DFT results

a 3-atom Ru cluster on monolayer h-BN, lowest form found, unreacted with the surface by PBEsol (remark: the same calculation in r2SCAN+rVV10 missed its lab check) -> cluster binding energy per atom vs. separated adatoms on the surface (positive = bound) 1.85 eV, energy cost of splitting off one atom as an isolated adatom 3.09 eV, energy per atom relative to the bulk metal 4.30 eV, energy released per atom on forming the adsorbed cluster from free gas-phase atoms (positive if exothermic) 3.46 eV
the reaction Ru(cyclo[C(CHCH3)CHCHCHCH])(EtCp)* → Ru(EtCp)* + cyclo[C(CHCH3)CHCHCHCH]* on Al-terminated RuAl(100) by rev-vdW-DF2 (remark: this method puts whole depositions too far uphill; a bond is so stretched that an adsorbate may be little more than its pieces) -> energy of reaction with all species adsorbed separately -1.21 eV
gaseous PbOCl2⁻, doublet, anion of: dichlorooxolead by ωB97X-D3(BJ) -> zero point energy (ZPE) 0.078 eV
the reactant complex of the gas-phase oxidative addition Ru(CH2CHCHCH2)(CO)2 + SiH2Cl2 → RuH(CH2CHCHCH2)(SiHCl2)(CO)2, singlet by ωB97X-D3(BJ) -> d(Si–H) for the bond broken by the reaction 1.47 Å, Si–H Mayer BO (bond cleaved in the reaction) 0.95, r(Ru–Si) for the bond made in the reaction 3.30 Å, Ru–Si Mayer BO (bond made in the reaction) 0.07, r(Ru–H) for the bond made in the reaction 3.41 Å, Ru–H Mayer BO (bond made in the reaction) 0.00